First-principles data

Al(Me-amd) adsorbed on Ru(10-11), Me-amd: N,N'-dimethylacetamidinate; rev-vdW-DF2 (remark: this method missed its lab check); E$_{form}$ using solid Al and CH$_4$, NH$_3$ and H$_2$ gases as references: 0.67 eV
amorphous form of InGaZnO$_4$, O atom (bonded to 2 In and 1 Ga; 3.88 Å from the defect) at interstitial H (charge -1; as a hydroxyl; nearest metals Ga at 2.3 Å, Ga at 2.5 Å, Zn at 2.8 Å, In at 2.9 Å and In at 3.0 Å); r2SCAN (remark: such values missed their lab check; a learned potential made the glass; it may ionize in a larger cell; metals trap two of the electrons, and in HSE06 such forms are almost never as stable as charge +1; includes a lasting rearrangement of the glass); C_Q(¹⁷O): 5.32 MHz; asymmetry parameter of the nuclear quadrupole interaction: 0.17